Computed values

monoclinic hafnia, Au_Hf center, N↑ − N↓ equivalent to 1 μB at q = +2 and 0 μB at q = +1; HISS (remark: the host itself traps this carrier about as well; this method missed its lab check); transition level above valence band (+2/+1) 0.75 eV; transition level below conduction band (+2/+1) 5.82 eV